Computed values

monoclinic HfO2 (space group P21/c), La on Hf's site next to Zr on Hf's site, charge 0, spin 1/2, about C1 symmetry, nucleus: Hf with 7 O at 2.03 to 2.22 Å, 3.12 Å from the atom with the most spin by r2SCAN on HSE06 geometries -> spin-up minus spin-down electron count in the atom's Voronoi cell -0.004 electrons
4H-CSi, pair made of a substitutional scandium impurity at the silicon site and a substitutional beryllium impurity at the silicon site, 4H polytype, charge 0, spin 1/2, on the quasi-cubic site of Si and the quasi-cubic site of Si, about C1 symmetry, nucleus: C with 4 Si at 1.87 to 1.89 Å, 3.62 Å from the atom with the most spin by r2SCAN on HSE06 geometries -> spin-up minus spin-down electron count in the atom's Voronoi cell 0.027 electrons